First-principles data

Compound & Case & Functional & Remark & Result \\
\hline
amorphous multicomponent oxide with In, Ga and Zn cations in a mole ratio of 4:1:1 & In atom (bonded to 5 O and 1 H; to 6 O without the defect; 2.28 Å from the defect) at an O vacancy holding one H (charge +1; as H on metal; the missing O was bonded to 2 In, 1 Ga and 1 Zn; nearest metals Ga at 2.0 Å, Zn at 2.2 Å, In at 2.4 Å, In at 2.6 Å and In at 2.8 Å) & r2SCAN & not checked against measurements; a learned potential made the glass; without the cell's charged background, about 0.2 eV higher per unit of positive charge; with the core hole its sign may differ & initial-state In 1s core-level binding energy shift relative to the In average in the defect-free film -0.01 eV; ΔE$_B$(In 1s, initial state) with respect to the same site in the defect-free cell 0.40 eV \\
a-InGaZnO$_4$ model prepared by cooling at 270 K/ps & In atom (neighbours O at 2.10, 2.11, 2.13, 2.15, 2.26 and 2.56 Å; nearest metal In at 3.08 Å), defect-free, melt-quenched sample 1 & r2SCAN & not checked against measurements; a learned potential made the glass & initial-state In 1s core-level binding energy shift relative to the In average in the defect-free film -0.23 eV \\
a-InZnO (In:Zn = 1:1) & In atom (bonded to 6 O; 3.43 Å from the defect) at interstitial H (charge -1; as a hydroxyl; nearest metals Zn at 2.5 Å, Zn at 2.5 Å, Zn at 2.6 Å, In at 2.6 Å and In at 2.6 Å) & r2SCAN & not checked against measurements; a learned potential made the glass; metals trap two of the electrons, and in HSE06 such forms are almost never as stable as charge +1; without the cell's charged background, about 0.2 eV higher per unit of positive charge; with the core hole its sign may differ & initial-state In 1s core-level binding energy shift relative to the In average in the defect-free film -0.34 eV; ΔE$_B$(In 1s, initial state) with respect to the same site in the defect-free cell 0.07 eV \\
amorphous In-Ga-Zn oxide (In:Ga:Zn = 4:2:3) & In atom (bonded to 6 O; 2.54 Å from the defect) at interstitial H (charge +1; as a hydroxyl; nearest metals Ga at 2.5 Å, In at 2.5 Å, In at 2.6 Å, Ga at 2.7 Å and In at 2.8 Å) & r2SCAN & not checked against measurements; a learned potential made the glass; without the cell's charged background, about 0.2 eV higher per unit of positive charge; with the core hole its sign may differ & initial-state In 1s core-level binding energy shift relative to the In average in the defect-free film 0.22 eV; ΔE$_B$(In 1s, initial state) with respect to the same site in the defect-free cell 0.22 eV \\
amorphous In-Ga oxide (In:Ga = 3:1) & In atom (bonded to 5 O; 2.72 Å from the defect) at interstitial H (charge -1; as a hydroxyl; nearest metals In at 2.5 Å, In at 2.7 Å, In at 2.7 Å, In at 2.7 Å and In at 2.8 Å) & r2SCAN & not checked against measurements; a learned potential made the glass; it may ionize in a larger cell; metals trap two of the electrons, and in HSE06 such forms are almost never as stable as charge +1; without the cell's charged background, about 0.2 eV higher per unit of positive charge; with the core hole its sign may differ & initial-state In 1s core-level binding energy shift relative to the In average in the defect-free film -0.03 eV; ΔE$_B$(In 1s, initial state) with respect to the same site in the defect-free cell 0.24 eV \\
amorphous In$_2$O$_3$ & In atom (bonded to 4 O; to 5 O without the defect; 2.36 Å from the defect) at an O vacancy holding one H (charge +1; as H on metal; the missing O was bonded to 4 In; nearest metals In at 2.2 Å, In at 2.2 Å, In at 2.4 Å, In at 2.6 Å and In at 3.6 Å) & r2SCAN & not checked against measurements; a learned potential made the glass; includes a lasting rearrangement of the glass; without the cell's charged background, about 0.2 eV higher per unit of positive charge; with the core hole its sign may differ & initial-state In 1s core-level binding energy shift relative to the In average in the defect-free film 0.17 eV; ΔE$_B$(In 1s, initial state) with respect to the same site in the defect-free cell 0.38 eV \\
amorphous In-Zn oxide (In:Zn = 2:1) & In atom (bonded to 5 O; 3.29 Å from the defect) at interstitial H (charge -1; as a hydroxyl; nearest metals Zn at 2.5 Å, Zn at 2.6 Å, In at 2.6 Å, In at 2.6 Å and In at 2.8 Å) & r2SCAN & not checked against measurements; a learned potential made the glass; it may ionize in a larger cell; metals trap two of the electrons, and in HSE06 such forms are almost never as stable as charge +1; includes a lasting rearrangement of the glass; without the cell's charged background, about 0.2 eV higher per unit of positive charge; with the core hole its sign may differ & initial-state In 1s core-level binding energy shift relative to the In average in the defect-free film -0.14 eV; ΔE$_B$(In 1s, initial state) with respect to the same site in the defect-free cell -0.18 eV \\
a-InGaO (In:Ga = 1:1) & In atom (bonded to 6 O; 3.73 Å from the defect) at an O vacancy holding one H (charge -1; as H on metal; the missing O was bonded to 2 In and 1 Ga; nearest metals In at 1.8 Å, In at 2.1 Å, Ga at 2.1 Å, In at 3.7 Å and Ga at 3.7 Å) & r2SCAN & not checked against measurements; a learned potential made the glass; metals trap two of the electrons, and in HSE06 such forms are almost never as stable as charge +1; without the cell's charged background, about 0.2 eV higher per unit of positive charge; with the core hole its sign may differ & initial-state In 1s core-level binding energy shift relative to the In average in the defect-free film 0.39 eV; ΔE$_B$(In 1s, initial state) with respect to the same site in the defect-free cell -0.17 eV \\
amorphous In-Ga-Zn oxide (In:Ga:Zn = 1:3:6) & In atom (bonded to 5 O; 3.29 Å from the defect) at interstitial H (charge -1; as H on metal; nearest metals Ga at 1.6 Å, Ga at 2.3 Å, Zn at 2.6 Å, Zn at 3.1 Å and Zn at 3.3 Å) & r2SCAN & not checked against measurements; a learned potential made the glass; usually not the lowest form at this charge; without the cell's charged background, about 0.2 eV higher per unit of positive charge; with the core hole its sign may differ & initial-state In 1s core-level binding energy shift relative to the In average in the defect-free film 0.25 eV; ΔE$_B$(In 1s, initial state) with respect to the same site in the defect-free cell 0.03 eV \\
amorphous multicomponent oxide with In, Ga and Zn cations in a mole ratio of 5:1:6 & In atom (bonded to 5 O; to 4 O without the defect; 3.18 Å from the defect) at an O vacancy (charge +2; the missing O was bonded to 1 In and 3 Zn; nearest metals Zn at 1.8 Å, Zn at 2.4 Å, Zn at 2.5 Å, Zn at 2.9 Å and In at 3.2 Å) & r2SCAN & not checked against measurements; a learned potential made the glass; without the cell's charged background, about 0.2 eV higher per unit of positive charge; with the core hole its sign may differ & initial-state In 1s core-level binding energy shift relative to the In average in the defect-free film 0.36 eV; ΔE$_B$(In 1s, initial state) with respect to the same site in the defect-free cell 0.27 eV \\
amorphous In-Ga-Zn oxide (In:Ga:Zn = 3:1:2) & In atom (with a share of the trapped electrons; neighbours O at 2.15, 2.22 and 2.49 Å; nearest metal Zn at 2.96 Å; 3.93 Å from the defect) at interstitial H (charge -1; as a hydroxyl; nearest metals Zn at 2.4 Å, Zn at 2.4 Å, Zn at 2.6 Å, In at 2.6 Å and In at 2.7 Å) & r2SCAN & not checked against measurements; a learned potential made the glass; it may ionize in a larger cell; metals trap two of the electrons, and in HSE06 such forms are almost never as stable as charge +1; without the cell's charged background, about 0.2 eV higher per unit of positive charge; with the core hole its sign may differ & initial-state In 1s core-level binding energy shift relative to the In average in the defect-free film 0.02 eV; ΔE$_B$(In 1s, initial state) with respect to the same site in the defect-free cell -0.29 eV \\
amorphous In-Ga oxide (In:Ga = 1:5) & In atom (bonded to 5 O; to 6 O without the defect; 3.16 Å from the defect) at an O vacancy holding two H (charge +2; as one H on metal and a hydroxyl; the missing O was bonded to 1 In and 3 Ga; nearest metals Ga at 1.9 Å, Ga at 2.2 Å, Ga at 2.3 Å, In at 2.5 Å and Ga at 3.6 Å) & r2SCAN & not checked against measurements; a learned potential made the glass; without the cell's charged background, about 0.2 eV higher per unit of positive charge; with the core hole its sign may differ & initial-state In 1s core-level binding energy shift relative to the In average in the defect-free film -0.03 eV; ΔE$_B$(In 1s, initial state) with respect to the same site in the defect-free cell 0.41 eV \\
amorphous multicomponent oxide with In, Ga and Zn cations in a mole ratio of 5:1:3 & In atom (bonded to 6 O; 3.62 Å from the defect) at interstitial H (charge -1; as H on metal; nearest metals Zn at 1.7 Å, In at 1.8 Å, Zn at 2.6 Å, Zn at 3.1 Å and Ga at 3.2 Å) & r2SCAN & not checked against measurements; a learned potential made the glass; usually not the lowest form at this charge; without the cell's charged background, about 0.2 eV higher per unit of positive charge; with the core hole its sign may differ & initial-state In 1s core-level binding energy shift relative to the In average in the defect-free film -0.45 eV; ΔE$_B$(In 1s, initial state) with respect to the same site in the defect-free cell -0.17 eV \\
amorphous In-Zn oxide (In:Zn = 1:3) & In atom (bonded to 5 O; 3.81 Å from the defect) at interstitial H (charge +1; as a hydroxyl; nearest metals Zn at 2.5 Å, In at 2.6 Å, Zn at 2.6 Å, Zn at 2.6 Å and Zn at 2.6 Å) & r2SCAN & not checked against measurements; a learned potential made the glass; without the cell's charged background, about 0.2 eV higher per unit of positive charge; with the core hole its sign may differ & initial-state In 1s core-level binding energy shift relative to the In average in the defect-free film 0.01 eV; ΔE$_B$(In 1s, initial state) with respect to the same site in the defect-free cell 0.15 eV \\
amorphous In-Ga-Zn oxide (In:Ga:Zn = 10:1:1) & In atom (bonded to 6 O; 3.82 Å from the defect) at interstitial H (charge -1; as a hydroxyl; nearest metals Zn at 2.5 Å, In at 2.6 Å, In at 2.7 Å, In at 3.4 Å and In at 3.6 Å) & r2SCAN & not checked against measurements; a learned potential made the glass; it may ionize in a larger cell; metals trap two of the electrons, and in HSE06 such forms are almost never as stable as charge +1; includes a lasting rearrangement of the glass; without the cell's charged background, about 0.2 eV higher per unit of positive charge; with the core hole its sign may differ & initial-state In 1s core-level binding energy shift relative to the In average in the defect-free film -0.28 eV; ΔE$_B$(In 1s, initial state) with respect to the same site in the defect-free cell 0.11 eV \\
amorphous multicomponent oxide with In, Ga and Zn cations in a mole ratio of 1:2:1 & In atom (with a share of the trapped electrons; neighbours O at 2.14, 2.21, 2.33 and 2.42 Å; nearest metal Zn at 2.57 Å; 2.78 Å from the defect) at interstitial H (charge -1; as a hydroxyl; nearest metals Ga at 2.5 Å, Ga at 2.6 Å, Zn at 2.6 Å, In at 2.8 Å and Ga at 2.8 Å) & r2SCAN & not checked against measurements; a learned potential made the glass; it may ionize in a larger cell; metals trap two of the electrons, and in HSE06 such forms are almost never as stable as charge +1; without the cell's charged background, about 0.2 eV higher per unit of positive charge; with the core hole its sign may differ & initial-state In 1s core-level binding energy shift relative to the In average in the defect-free film -0.18 eV; ΔE$_B$(In 1s, initial state) with respect to the same site in the defect-free cell -0.18 eV \\
amorphous multicomponent oxide with In, Ga and Zn cations in a mole ratio of 2:1:2 & In atom (bonded to 6 O; 3.56 Å from the defect) at interstitial H (charge -1; as H on metal; nearest metals Ga at 1.6 Å, Ga at 2.1 Å, Zn at 2.9 Å, Ga at 3.2 Å and Ga at 3.2 Å) & r2SCAN & not checked against measurements; a learned potential made the glass; usually not the lowest form at this charge; without the cell's charged background, about 0.2 eV higher per unit of positive charge; with the core hole its sign may differ & initial-state In 1s core-level binding energy shift relative to the In average in the defect-free film 0.04 eV; ΔE$_B$(In 1s, initial state) with respect to the same site in the defect-free cell -0.03 eV \\
amorphous multicomponent oxide with In, Ga and Zn cations in a mole ratio of 1:1:4 & In atom (bonded to 6 O; to 5 O without the defect; 2.63 Å from the defect) at an O vacancy holding two H (charge +2; as one H on metal and a hydroxyl; the missing O was bonded to 2 Ga and 1 Zn; nearest metals Ga at 1.8 Å, Zn at 1.9 Å, Ga at 2.0 Å, Ga at 3.2 Å and Ga at 3.4 Å) & r2SCAN & not checked against measurements; a learned potential made the glass; without the cell's charged background, about 0.2 eV higher per unit of positive charge; with the core hole its sign may differ & initial-state In 1s core-level binding energy shift relative to the In average in the defect-free film -0.28 eV; ΔE$_B$(In 1s, initial state) with respect to the same site in the defect-free cell 0.07 eV \\
amorphous In-Ga oxide (In:Ga = 2:1) & In atom (bonded to 6 O; 2.62 Å from the defect) at interstitial H (charge +1; as a hydroxyl; nearest metals In at 2.6 Å, In at 2.6 Å, In at 2.9 Å, In at 3.2 Å and Ga at 3.4 Å) & r2SCAN & not checked against measurements; a learned potential made the glass; without the cell's charged background, about 0.2 eV higher per unit of positive charge; with the core hole its sign may differ & initial-state In 1s core-level binding energy shift relative to the In average in the defect-free film -0.06 eV; ΔE$_B$(In 1s, initial state) with respect to the same site in the defect-free cell 0.17 eV \\
a-InZnO (In:Zn = 5:1) & In atom (bonded to 5 O and 1 H; to 5 O without the defect; 2.02 Å from the defect) at interstitial H (charge -1; as H on metal; nearest metals In at 2.0 Å, In at 2.0 Å, In at 2.7 Å, In at 3.1 Å and In at 3.2 Å) & r2SCAN & not checked against measurements; a learned potential made the glass; usually not the lowest form at this charge; includes a lasting rearrangement of the glass; without the cell's charged background, about 0.2 eV higher per unit of positive charge; with the core hole its sign may differ & initial-state In 1s core-level binding energy shift relative to the In average in the defect-free film 0.11 eV; ΔE$_B$(In 1s, initial state) with respect to the same site in the defect-free cell 0.35 eV \\
amorphous multicomponent oxide with In, Ga and Zn cations in a mole ratio of 3:1:1 & In atom (bonded to 6 O; 3.44 Å from the defect) at an O vacancy (charge +2; the missing O was bonded to 2 In and 1 Ga; nearest metals Ga at 1.9 Å, In at 2.2 Å, In at 2.2 Å, In at 3.4 Å and In at 3.8 Å) & r2SCAN & not checked against measurements; a learned potential made the glass; includes a lasting rearrangement of the glass; without the cell's charged background, about 0.2 eV higher per unit of positive charge; with the core hole its sign may differ & initial-state In 1s core-level binding energy shift relative to the In average in the defect-free film 0.22 eV; ΔE$_B$(In 1s, initial state) with respect to the same site in the defect-free cell 0.30 eV \\
a-InZnO (In:Zn = 1:2) & In atom (bonded to 6 O; 2.66 Å from the defect) at interstitial H (charge +1; as a hydroxyl; nearest metals Zn at 2.5 Å, In at 2.5 Å, In at 2.7 Å, In at 2.7 Å and In at 2.8 Å) & r2SCAN & not checked against measurements; a learned potential made the glass; without the cell's charged background, about 0.2 eV higher per unit of positive charge; with the core hole its sign may differ & initial-state In 1s core-level binding energy shift relative to the In average in the defect-free film -0.08 eV; ΔE$_B$(In 1s, initial state) with respect to the same site in the defect-free cell 0.15 eV \\